Task: estimate the RPBE ΔSCF on r2SCAN+rVV10 geometries result for an O atom (bonded to H and O, and to Cu of the surface; one of 2 alike) of intact adsorbed H2O2 on clean (100) surface of copper (coverage = 0.99/nm2) (remark: not checked against measurements; at best metastable, as a reacted form is lower).
Answer: core-level O 1s binding-energy shift (relative to O bonded to H and O in gaseous H2O2, after adding the adsorbate-free surface's work function) -4.26 eV

Q: What does r2SCAN ΔSCF give for an added O atom (bonded to 6 Ti at 2.22 to 2.25 Å; 3.5 Å into the electrode from the electrode's outer plane that the polarization points towards) at O on N's site (3.5 Å into the electrode from the electrode's outer plane that the polarization points towards) in a stack of orthorhombic Hf0.5Zr0.5O2 between TiN(111) electrodes with 5.6 more O per nm² (remark: atoms' shifts narrowly missed their lab check; one small model of the interface; the oxide has a head-to-head domain wall; the shift's zero is unsure by a few tenths of an eV; includes this model's interface dipole)?
A: The core-level O 1s binding-energy shift (relative to the mean line 3 to 5.5 Å from the metal in the orthorhombic Hf0.5Zr0.5O2 without the defect) is -0.52 eV.

Q: What does r2SCAN give for a Ga atom (with a share of the trapped electrons; neighbours O at 1.89, 2.02, 2.10 and 2.10 Å; nearest metal Ga at 2.54 Å; 1.51 Å from the defect) at an O vacancy holding one H (charge -1; as H on metal; the missing O was bonded to 3 Ga; nearest metals Ga at 1.4 Å, Ga at 1.5 Å, Ga at 2.6 Å, Ga at 2.8 Å and Ga at 3.4 Å) in Ga2O3 in the amorphous state (remark: not checked against measurements; a learned potential made the glass; the structure isn't a minimum in HSE06; metals trap two of the electrons; without the cell's charged background, about 0.2 eV higher per unit of positive charge; with the core hole its sign may differ)?
A: The initial-state Ga 1s binding-energy shift (relative to its element's mean in the defect-free film) is 0.01 eV and the initial-state Ga 1s binding-energy shift (relative to the same atom without the defect) is -0.07 eV.

Q: What does HISS give for hydrogen interstitial in a-In2O3 (E_F at CBM, ½H2 as reference state, 180-atom structure no. 1) (remark: a learned potential made the glass; the activation energy is too high, to judge by measurements)?
A: The lowest formation energy plus long-range migration barrier (charge +1) is 0.04 eV.